DFT results

Formula, Space group, Case, Functional, Remark, Result
Ba2AuCu, Pmc21, "neutral Ba vacancy (next to 4 Au and 3 Cu), 32-atom cell, from the pure elements", BEEF-vdW, doubtful: it includes the strain energy of another functional's geometry, defect formation energy 1.58 eV
cubic K-Pt compound K₂Pt, #225, -, r2SCAN meta-GGA, -, volume 35.8 Å³ per atom
Mn8Os2SiGe, C2/m, -, SevenNet-0 (machine-learned potential), -, energy of formation -0.11 eV per atom
tetragonal Ta-Ru-Al compound Ta₃Ru₄Al, #123, "point defect Ge_Al, 1/4 substitution", MS-PBEl, -, density of states within about 0.4 eV of the Fermi level 0.542 states/eV per atom
K2PbSSe, P-1, "neutral Se vacancy, 30-atom cell", HSE06 hybrid DFT, -, largest shift of a host atom 0.327 Å
L12 TiCo3, Pm-3m, "Sn substituting for Co, 1 in 24", DFT (PBEsol), -, density of states within about 0.4 eV of the Fermi level 1.245 states/eV per atom; spin polarisation near the Fermi level -20.28 %; largest spin moment on one atom 0.705 μB
rhombohedral Ag-Ga-Al compound Ag₂GaAl₄, #166, -, SevenNet-0 (machine-learned potential), -, energy of formation -0.03 eV per atom
monoclinic Ti-Ta-W compound Ti₄Ta₄W₃, #12, "(100)-oriented surface, t_film = 14.4 Å", DFT-LDA, -, work function 3.15 eV
monoclinic InGaAl₃P₅ (indium gallium aluminum phosphide), #8, "neutral point defect Inᵢ, 30 atoms/cell", r2SCAN meta-GGA, -, largest shift of a host atom 1.165 Å
tetragonal Mg-Y-Pt compound MgYPt₂, #123, -, DFT (PBEsol), -, lowest optical phonon at the zone centre (negative if imaginary) 95.91 cm⁻¹
monoclinic Sc-Cu-Ga compound Sc₃Cu₆Ga₅, #12, "neutral point defect V_Ga (5-fold site), 28 atoms/cell", DFT-LDA, -, density of states within about 0.4 eV of the Fermi level 0.522 states/eV per atom
Ga₃InSSe₃, -, "point defect Zn_Ga (next to 1 In, 1 S and 2 Se) in a sheet, 1/12 substitution", DFT (PBEsol), doubtful, electron affinity 5.49 eV
rhombohedral CsLaTe₂ (cesium lanthanum telluride), #160, "point defect Bi_Te (site 1 of 2), 1/14 substitution", DFT (PBEsol), -, substitution energy 2.62 eV
rhombohedral As₃Sc₈SeTe₃, #166, -, r2SCAN meta-GGA, -, density of states within about 0.4 eV of the Fermi level 0.518 states/eV per atom
Ca2MgCu3As4, C222, -, r2SCAN meta-GGA, -, lattice constant a 5.983 Å; lattice constant b 6.015 Å; lattice constant c 10.37 Å
MgSc2Au2, P4/mbm, "(100) surface, 7.6 Å film", MS-B86bl, -, density of states within about 0.2 eV of the Fermi level 0.776 states/eV per atom
orthorhombic Fe-Pt-Pd-Ni compound Fe₅PtPdNi₃, #38, "(010)-oriented surface, t_film = 3.6 Å", r2SCAN meta-GGA, -, work function 4.63 eV
V2CoNi2Si4, I4mm, "(100) surface, 3.8 Å film", r2SCAN meta-GGA, -, work function 4.57 eV
orthorhombic AsSbSiZn, #24, -, r2SCAN meta-GGA, -, volume 24.4 Å³ per atom
tetragonal Co-Zn-Al compound Co₂ZnAl₃, #123, -, r2SCAN+rVV10, -, volume 12.4 Å³ per atom
Ba2Zr3O8, C2/m, "(110) surface, 17.2 Å film", HSE06 hybrid DFT, -, ionization potential 5.96 eV
CdSbI, P21/m, -, HISS+SOC, -, calculated smallest direct gap 0.831 eV
trigonal BaAlSnH (barium aluminum tin hydride), #156, "neutral point defect V_Ba, 36 atoms/cell", r2SCAN meta-GGA, "doubtful: the moment doesn't fit the electron count, so bands are partly filled on this k-mesh", calculated widest gap near the Fermi level 0.824 eV; calculated gap between filled and empty levels 0.000 eV
monoclinic Be₂CdSTe₃Zn, #5, -, HSE06 hybrid DFT, -, density 5.162 g/cm³; mean distance to the nearest neighbour 2.460 Å; lattice constant a 8.126 Å; lattice constant b 23.51 Å; lattice constant c 5.779 Å; β of the conventional cell 134.6 °